DFT results

Compound	Case	Functional	Remark	ΔVL on adsorption with respect to the adsorbate-free substrate [eV]
silanol-terminated SiO$_{2}$ (α-cristobalite, (101) face) with 4.9 single ≡Si–OH sites per nm²	adsorbed product of the step Zr-O-H* + Hf(NMe2)4 → Zr-O-Hf(NMe2)3* + HNMe2 (earlier: ZrCl4 binds at O-H and loses Cl as HCl, then H2O replaces the grafted group's Cl with OH, releasing HCl (three times)), adsorbed at an areal density of 0.61/nm²	r2SCAN on r2SCAN+rVV10 geometries	the product may have lower forms	-0.61
hydroxylated (001) surface of monoclinic HfO$_{2}$ with 7.6 bridging OH groups per nm²	reacted acetylacetone (enol) (split into C5H7O2 (on Hf) and H (on O)), adsorbed at an areal density of 0.95/nm²	r2SCAN on r2SCAN+rVV10 geometries	other products may be lower	-0.58
Al$_{2}$O$_{3}$(0001) (α phase, clean surface)	reacted SiMe3F (split into C2H6FSi (on Al and O) and CH3 (on Al)), adsorbed at an areal density of 0.73/nm²	r2SCAN on r2SCAN+rVV10 geometries	other products may be lower	-0.14
dimerized Si(100) (2×1) with a monolayer of Cl, one on each dimer atom	reacted ClF3 (split into Cl (on Si) and 3 × F (on Si)), adsorbed at an areal density of 0.85/nm²	r2SCAN on r2SCAN+rVV10 geometries	other products may be lower	0.02